Calculated properties

Formula  Space group  Case  Method  Remark  Highest optical phonon frequency at Γ [cm^-1]  observed
SrMgPtGe2  I-4m2  -  PET-OMat-S (machine-learned potential)  without LO-TO splitting  277  -
tetragonal ordered Cd0.5Mg0.5Te  P4/mmm, tetragonal  -  HSE06  without LO-TO splitting  139  -
beta-BeO  -  +4.5% strain along the [100] axis, no transverse cell relaxation  PBEsol  without LO-TO splitting  941  unstrained BeO (bromellite, P63mc): highest zone-centre phonon 1097 cm⁻¹ (Raman)
orthorhombic FrCs3Br4  Cmmm, orthorhombic  -  HSE06  without LO-TO splitting  82  -
Ca2RhAgGa  Imm2  on the lattice of Ca2RhCuGa  r²SCAN  without LO-TO splitting  268  -
cubic HfAuGa  F-43m, cubic  -  PBEsol  without LO-TO splitting  175  -
cubic In4LaY  F-43m, cubic  -  PBEsol  without LO-TO splitting  207  -
cubic CoCuAl2  Fm-3m, cubic  -  HSE06  without LO-TO splitting  329  -
tetragonal BaPbO3  I4/mcm  +1% biaxial strain in the (100) plane  r²SCAN  without LO-TO splitting  604  -
orthorhombic ZrMo3N2  Amm2, orthorhombic  -  HSE06  without LO-TO splitting  705  -
cubic LuRu3B  Pm-3m, cubic  -  HSE06  without LO-TO splitting  536  -
monoclinic Ba4Tl3InP4  Cm, monoclinic  -  r²SCAN  without LO-TO splitting  237  -
monoclinic CaAu2SiSTe3  Cm, monoclinic  -  r²SCAN  without LO-TO splitting  480  -
tetragonal Y5In  P4/mmm, tetragonal  -  HSE06  without LO-TO splitting  142  -
Ga5AlP2As4  R3  +3.6% uniaxial strain along [1-100], other dimensions held  GFN1-xTB (tight binding)  without LO-TO splitting  347  -
RbAgSb2S4  C2  -  HSE06  without LO-TO splitting  358  -
rhombohedral SrAg4P2  R-3m, rhombohedral  -  HISS  without LO-TO splitting  242  -
HfNb2Ru3  P4/mmm  -  PET-OMat-S (machine-learned potential)  without LO-TO splitting  205  -
cubic Be4Se3O  P-43m, cubic  +2% strain along the [110] axis, no transverse cell relaxation  N12  without LO-TO splitting  661  -
rhombohedral ordered Sr0.5Ba0.5Br  R-3m, rhombohedral  same cell size and shape as SrCaBr2  PBEsol  without LO-TO splitting  174  -
CaRhSi  P4/nmm  -  PBEsol  without LO-TO splitting  355  -
tetragonal SrAl2Te4  P4/nbm, tetragonal  -2% isotropic strain within the (110) plane  r²SCAN  without LO-TO splitting  374  -
hexagonal YSH  P63/mmc, hexagonal  -1% isotropic strain within the (11-20) plane  r²SCAN  without LO-TO splitting  1221  -
triclinic ordered CdSi0.5Ge0.5P0.5As1.5  P1, triclinic  same cell size and shape as Zn2SiGePAs3  PBEsol  without LO-TO splitting  500  -
In2STe2  Imm2  -  PBEsol  without LO-TO splitting  317  -
rhombohedral ordered GaP0.4As0.4Sb0.2  R3m, rhombohedral  -  r²SCAN  without LO-TO splitting  371  -
trigonal InGa2Al3P6  P3m1, trigonal  -  r²SCAN  without LO-TO splitting  472  -
WC-type ZrS  -  -  HISS  without LO-TO splitting  341  -
chalcopyrite-type ZnSnSb2  -  +3.6% isotropic strain within the (001) plane  r²SCAN  without LO-TO splitting  184  -
Ba2LaBiO6  C2/m  -4.5% uniaxial strain along [010], other dimensions held  r²SCAN  without LO-TO splitting  692  -
cubic FeGaGe  F-43m, cubic  -  r²SCAN  without LO-TO splitting  216  -
trigonal Co2SiGe2  P-3m1, trigonal  same cell size and shape as Co2GaGe2  PBEsol  without LO-TO splitting  304  -